DFT results

hydroxylated bixbyite-type In2O3(111) (3.4 bridging OH nm⁻²), band of the antisymmetric Si-C stretch of CH3 bonded to Si (mixed with the rock of CH3 bonded to Si; one mode per cell) at the reacting site after the step O-H* + SiMe3(NMe2) → O-SiMe3* + HNMe2, slab model with a cell area of 1.8 nm² by rev-vdW-DF2 (remark: such values missed their lab check in r2SCAN+rVV10; the product may have lower forms) -> harmonic wavenumber 668 cm-1
initially bare Cu(111), then modified (added H: 13.7 per nm²), recoil ejection of H from the surface, kick along the outward normal to the H atom, which has 3 H-Cu bonds to the surface and is outermost, 0.66 nm² cell at 0 K, one trajectory after a recoil of 2.76 eV by r2SCAN molecular dynamics -> rise of the H (at 2.42 fs) 0.54 Å, rise of the H (at 5.38 fs) 1.06 Å, rise of the H (at 9.9 fs) 1.58 Å, rise of the H (at 15.62 fs) 2.01 Å
ordered Ga0.5Al0.5Sb in P-4m2, No. 115, Sn incorporated on the Ga sublattice (Sn_Ga), ordered compound, μ_i set to the pure elements by HSE06 (remark: not checked against measurements) -> formation energy with Fermi level in mid gap 0.79 eV, most stable charge with Fermi level in mid gap 1 e, formation energy with Fermi level at valence band top (charge +1) 0.24 eV
oxygen vacancy near the a-SiO2/β-Ga2O3(-201) interface, 1.7 Å into the β-Ga2O3 from interface 2, at a site bonded to 3 Ga, Fermi level at the VBM of β-Ga2O3, against O2 molecules by HSE06 (remark: one site in one model; includes a wider rearrangement of the stack; not checked against measurements) -> formation energy (charge +1) 0.92 eV